First-principles data

Rh<sub>4</sub>Ni (R-3m) | rMS-RPBEl | computed E<sub>gap</sub> 0.00 eV
Hf<sub>6</sub>AlGaN (P3m1) | r²SCAN | heat of formation -0.62 eV atom⁻¹
Ga<sub>3</sub>AsSb<sub>2</sub> (Cm) | PET-MAD-S 1.6 (machine-learned potential) | V/N 21.9 Å³/atom
AlHO5Te (C2/c) | HLE17 | computed E<sub>gap</sub> 2.19 eV
Al<sub>3</sub>B<sub>3</sub>N<sub>3</sub>P<sub>2</sub>As (P1) | PET-OMat-S (machine-learned potential) | lowest Γ-point phonon frequency excluding acoustic modes (imaginary reported as negative) 118.2 cm-1
FePt2Mn (Pmmm) | GGA-PBEsol (remark: not the ground state) | incompressibility 185 GPa
V5Co (Cmmm), +1.5% biaxial strain in the (001) plane | GGA-PBEsol | V/N 12.5 Å³/atom
Sc<sub>2</sub>Te<sub>3</sub> (R-3c) | B1WC | computed E<sub>gap</sub> 0.99 eV
Ta<sub>3</sub>O<sub>8</sub> (Pmma), uniaxially strained by +0.75% along [010] | r²SCAN | density of states within about 0.4 eV of the Fermi energy 0.417 states/eV per atom | energy difference ΔE with respect to the unstrained lattice 1.463 meV atom⁻¹ | tension-positive uniaxial stress 4.527 GPa
CrV<sub>3</sub>P<sub>4</sub> (Pm), ε<sub>biax</sub> = -1% in the (001) plane | PET-MAD-S 1.6 (machine-learned potential) | energy difference ΔE with respect to the unstrained lattice 2.460 meV atom⁻¹ | ⟨σ<sub>∥</sub>⟩ (tension positive) -3.108 GPa
MgGa<sub>2</sub>SSe<sub>3</sub> (P1), uniaxially strained by +1% along [001] | r²SCAN | computed minimum vertical band gap 2.594 eV
K<sub>2</sub>TlPO<sub>4</sub> (Imm2), ε<sub>biax</sub> = -0.75% in the (001) plane | r²SCAN | computed E<sub>gap</sub> 4.20 eV